Calculations on MgNi2O4 (space group Imma) with r²SCANh yield a calculated energy band gap of 1.85 eV.
Calculations on BaPbZr6 (space group Cmcm) with DFT (r2SCAN) yield a rigidity modulus of 25 GPa and a Young's modulus of elasticity of 63 GPa.
Calculations on Ga2Ni3Si (space group P-3m1) with DFT (r2SCAN) yield a net spin moment of 0.00 μB per atom.
With r²SCAN+rVV10, we obtain for FO5SSb (space group P2_1/c) an electron effective mass m* of 0.95 m₀.
With DFT (r2SCAN), we obtain for AuCoO2 (space group P6_3/mmc) a net spin moment of 0.00 μB per atom.
Calculations on Nd2CuGa3 (space group Imm2) with DFT-PBEsol yield a B_0 of 81 GPa.
With DFT (r2SCAN), we obtain for AlB4Na (space group P6/mmm) a mass density of 2.64 g/cm3, a signed distance to the hull of all other phases (positive above) of 104 meV per atom, a crystal binding energy relative to isolated atoms of 4.93 eV/atom and a total DOS at the Fermi energy of 0.23 per eV per atom.
Calculations on AuGe2Ni6 (space group P-3m1) with DFT (r2SCAN) yield a rigidity modulus of 50 GPa and a Young's modulus of elasticity of 137 GPa.
With DFT (r2SCAN), we obtain for Cu7IrPd12Pt12 (space group P4/mmm) a formation energy per atom of -0.08 eV/atom.
Calculations on Ge5O32Zr11 (space group P-4) with DFT (r2SCAN) yield a mass density of 5.97 g/cm3, a signed distance to the hull of all other phases (positive above) of 16 meV per atom and a crystal binding energy relative to isolated atoms of 6.74 eV/atom.
With DFT (r2SCAN), we obtain for F18Ga3K4Li3Tl2 (space group Immm) a hole self-trapping energy of 1.04 eV and a separation between the STH level and the top of the valence band of 2.51 eV.
Calculations on Sr2RuSi (space group R3m) with r²SCAN+rVV10 yield a formation energy per atom of -0.34 eV/atom.
With r²SCAN+rVV10, we obtain for ClNZn2 (space group Pna2_1) an atomic volume of 16.4 A^3/atom.
Calculations on BIn2O12P3(10-12) (space group P6_3/m) with DFT (r2SCAN) yield a surface energy γ of 0.95 J/m2.
Calculations on Bi2SSe2 (space group R-3m) with DFT (r2SCAN) yield an atomic volume of 29.2 A^3/atom.
With HSE06+D3, we obtain for AgCl31Re8Se8Te8 (space group P1) an atomic volume of 26.1 A^3/atom.